Computed values

| Formula | Space group | System | Theory | Result |
|---|---|---|---|---|
| Sc4GaS3 | I4/mmm | - | DFT-r2SCAN | phonon-limited resistivity at 300 K along the most conductive direction (r2SCAN, with any spin-orbit correction) 23.10 uOhm cm |
| Li4Ag3Se | Cmcm | spin-orbit: if heavy | DFT-r2SCAN | phonon-limited resistivity at 300 K along the most conductive direction (r2SCAN, with any spin-orbit correction) 8.88 uOhm cm; resistivity anisotropy ρ_max/ρ_min (r2SCAN, with any spin-orbit correction) 455.73; r2SCAN Ziman electron-phonon resistivity at 77 K, SOC-corrected where applicable 2.27 uOhm cm; temperature coefficient of the phonon-limited resistivity at 300 K (r2SCAN, with any spin-orbit correction) 0.369 % per K; Drude relaxation time at 300 K 19.0 fs; r2SCAN plasma frequency 4.34 eV |